| Crystal | Space group | System | Method | Remark | Result |
|---|---|---|---|---|---|
| scandium boride (Sc2B) | R-3m | on the lattice of Y2B | PET-OMat-S (machine-learned potential) | doubtful: it relaxed to a cell whose proportions differ from the given one's by over 8% | lowest ω_opt(Γ) (< 0 if imaginary) 197.3 cm-1 |
| Ba2O6PSb | Fm-3m | - | GAM | - | average electron effective mass 0.40 m0 |